Computed values

Zr<sub>4</sub>GeSi (space group P4/mcc)
functional: PBEsol
mean density of states in a window of roughly ±0.4 eV centred on E<sub>F</sub>: 0.579 states/eV per atom
Hill-averaged shear modulus G<sub>H</sub>: 89.82 GPa
Young's modulus E in the Hill approximation: 219.5 GPa
C11: 227.8 GPa
C12: 75.71 GPa
C13: 83.81 GPa

Rb<sub>2</sub>KOCl (space group Cmcm), neutral Li interstitial, vs. pure elements, 30 atoms/cell
functional: r²SCAN+rVV10
remark: doubtful: it includes the strain energy of another functional's geometry
formation enthalpy: 0.21 eV

SnGe<sub>2</sub>Si<sub>5</sub> (space group Pm)
functional: r2SCAN
computed largest energy gap near the Fermi level: 0.264 eV
computed energy of the lowest unoccupied state relative to the highest occupied state: 0.264 eV

CaYPt<sub>2</sub>, (110) surface slab, approximately 10 Å thick, indexed in the ordered unit cell, with Sc on the outermost Ca sites
functional: PBEsol
workfunction: 3.59 eV

PbTl<sub>2</sub>OsO<sub>6</sub> (space group R-3), Zn substituting for Tl, 1/6 substitution
functional: PBEsol
lattice constant a: 5.943 Å
cell parameter along the c axis: 14.25 Å
average nearest-neighbor distance at the 6-coordinate dopant site: 2.171 Å

MnAl (space group Pmma), (1 0 0) face, 8.5 Å thick film
functional: PBEsol+SOC
net spin moment: 1.21 μB per atom

Ba<sub>2</sub>CoN<sub>2</sub> (space group C2/m), (0 1 0) face, 5.6 Å thick film
functional: PBEsol
workfunction: 2.26 eV

LaZn<sub>2</sub>In (space group Pmma)
functional: SevenNet-l3i5 (machine-learned potential)
remark: without LO-TO splitting
highest optical phonon frequency at Γ: 173 cm⁻¹

ZnHg3V4O14 (space group C2)
functional: PBEsol
electron effective mass: 1.81 mₑ

Ca<sub>3</sub>S<sub>5</sub>O (space group Imm2)
functional: r2SCAN
E<sub>form</sub>: -1.61 eV/atom

RaMn<sub>2</sub>O<sub>3</sub> (space group C2/m), neutral O self-interstitial, vs. pure elements, 36 atoms/cell
functional: vdW-DF2
remark: doubtful: it includes the strain energy of another functional's geometry
formation enthalpy: -2.15 eV

Sr4AlGaTe8 (space group Pm)
functional: PET-OMAD-S (machine-learned potential)
B<sub>0</sub>: 28 GPa

AgRhF<sub>4</sub> (space group Cmmm), Pd substituting for Rh, x_Pd = 12.5%
functional: PBEsol+DMFT
largest long-lived d-shell local moment in the paramagnetic state: 1.756 Bohr magnetons
largest instantaneous d-shell magnetic moment: 1.822 Bohr magnetons

CrPd<sub>4</sub> (space group I4/m), (1 1 0) face, 4.3 Å thick film
functional: HSE06
remark: not the ground state; doubtful: it includes the strain energy of another functional's geometry
surface formation energy: 1.55 J m-2

Au<sub>4</sub>InSi (space group P-1), (1 0 0) face, 4.5 Å thick film
functional: r2SCAN
remark: doubtful
mean density of states in a window of roughly ±0.2 eV centred on E<sub>F</sub>: 0.350 states/eV per atom

FeRu<sub>2</sub>Co<sub>5</sub>Ni<sub>2</sub> (space group Cm)
functional: PBEsol
average distance between Fe and its 12 nearest neighbours: 2.496 Å
average distance between Ru and its 12 nearest neighbours: 2.508 Å

YB<sub>6</sub> (space group Pm-3m), F substituting for B, 1/24 substitution
functional: PBEsol
mean density of states in a window of roughly ±0.4 eV centred on E<sub>F</sub>: 0.135 states/eV per atom

SrHfPt (space group P4/nmm), (1 0 0) face, 9.3 Å thick film
functional: r²SCAN+SOC
workfunction: 3.08 eV

Ga<sub>3</sub>B<sub>5</sub>N<sub>4</sub>As<sub>4</sub> (space group Cm), neutral antisite As on the B sublattice (site 1 of 5), vs. pure elements, 32 atoms/cell
functional: rev-vdW-DF2
remark: doubtful: it includes the strain energy of another functional's geometry
formation enthalpy: 4.54 eV

Sn<sub>3</sub>Ge<sub>5</sub>Se<sub>3</sub>Te<sub>5</sub> (space group Pm), neutral antisite Se on the Sn sublattice (site 2 of 3), supercell size: 32 atoms
functional: optB88-vdW
computed energy of the lowest unoccupied state relative to the highest occupied state: 0.000 eV

Ti<sub>2</sub>AlC (space group R-3m), neutral Ti vacancy, vs. pure elements, 28 atoms/cell
functional: vdW-DF-C09
remark: doubtful: it includes the strain energy of another functional's geometry
formation enthalpy: 5.34 eV

thortveitite (Sc<sub>2</sub>Si<sub>2</sub>O<sub>7</sub>), Ti substituting for Si, 1/8 substitution
functional: HSE06
computed largest energy gap near the Fermi level: 6.108 eV
computed energy of the lowest unoccupied state relative to the highest occupied state: 6.108 eV

FrMnBr3 (space group P63/mmc)
functional: Hartree-Fock
remark: not the ground state
net spin moment: 1.00 μB per atom

AgZnGa (space group P3m1), (11-20) face, 8.8 Å thick film
functional: r2SCAN
mean density of states in a window of roughly ±0.2 eV centred on E<sub>F</sub>: 0.286 states/eV per atom